{"formula": "I-42d CuInSe2(110) on R-3m KErTe2(10-11)", "xc": "r2SCAN+rVV10 with HSE06 band edges", "remark": "4f levels left out", "valence offset (film less substrate) [eV]": -0.17, "conduction offset (film less substrate) [eV]": -1.08}
{"formula": "P41212 SiO2(101) on R-3 MnTiO3(0001)", "xc": "r2SCAN+rVV10 with HSE06 band edges", "valence offset (film less substrate) [eV]": -2.81, "conduction offset (film less substrate) [eV]": 1.39}
{"formula": "AgNbO3–NaNbO3 heterointerface, coherently strained to (001)-oriented NaNbO3", "xc": "a dielectric-dependent hybrid with spin–orbit coupling", "remark": "this method failed a lab check: barrier for electrons", "electron barrier from the first layer into the second [eV]": 0.323}
{"formula": "AuCu3 on a Si(111) substrate", "xc": "r2SCAN", "interface energy [J/m²]": 0.65}
{"formula": "Mg(0001) on ZrO2(−111) (baddeleyite structure)", "xc": "r2SCAN+rVV10 with HSE06 band edges", "electron barrier [eV]": 0.95, "observed": "Mg on ZrO2: Schottky barrier for electrons = 2.6 eV (ALD film on (100) Si, internal photoemission)"}
{"formula": "tetragonal Ga2AsP(100) [zincblende (110)]/cubic AlAs(110) stack", "xc": "r2SCAN+rVV10 with HSE06 band edges", "remark": "not checked against measurements", "valence offset (film less substrate) [eV]": 0.41, "conduction offset (film less substrate) [eV]": 0.19}
{"formula": "Ti3SiC2 on an AlGaN2(10-10) substrate", "xc": "r2SCAN", "interface energy [J/m²]": -1.13}
{"formula": "HfO2–largely disordered Cd interface, with 2 O/nm² at the interface", "xc": "r2SCAN with HSE06 band edges", "remark": "a learned potential made the glass; doubtful", "hole barrier [eV]": 3.322}
{"formula": "orthorhombic Au2O3(010)/pyrochlore-type La2Zr2O7(110)", "xc": "r2SCAN+rVV10", "work of separation [J/m²]": 1.69, "shortest distance across [Å]": 1.96, "interface dipole [eV]": 1.21}
{"formula": "P-3m1 HfS2(0001) on R-3m Ba2PCl(0001)", "xc": "r2SCAN+rVV10", "work of separation [J/m²]": 0.23, "shortest distance across [Å]": 3.13, "interface dipole [eV]": 1.46}
{"formula": "TiB(101)/Cu(111) interface", "xc": "r2SCAN+rVV10", "work of separation [J/m²]": 3.07, "work of adhesion (at most twice the metal's surface energy) [J/m²]": 3.07, "contact angle [degrees]": 49, "spacing [Å]": 1.61}
{"formula": "cubic PtSn2(110)/orthorhombic PdGe(101)", "xc": "r2SCAN+rVV10", "work of separation [J/m²]": 1.69, "shortest distance across [Å]": 2.60, "contact potential [eV]": -0.16}
{"formula": "ZrSi on an InAlAs2(110) substrate", "xc": "r2SCAN with HSE06 band edges", "remark": "this method failed a lab check: a barrier's change between two contacts on one III–V crystal; this method failed a lab check: a barrier's change between two nitrides or other such compounds on Si or Ge", "electron barrier [eV]": 0.43, "hole barrier [eV]": 0.93}
{"formula": "P4/nmm ThOS(001) on R-3m CdCl2(0001)", "xc": "r2SCAN+rVV10 with HSE06 band edges", "valence offset (film less substrate) [eV]": 2.21, "conduction offset (film less substrate) [eV]": -0.80}
{"formula": "tetragonal NbP(101)/tetragonal InGaAs2(100) [zincblende (110)] stack", "xc": "r2SCAN+rVV10 with HSE06 band edges", "remark": "this method failed a lab check: a barrier's change between two metals on one substrate", "electron barrier [eV]": 0.06, "hole barrier [eV]": 0.50}
{"formula": "α-Ga(111)/high-temperature BaGeO3(001)", "xc": "r2SCAN+rVV10", "shortest distance across [Å]": 2.01, "interface dipole [eV]": 2.13}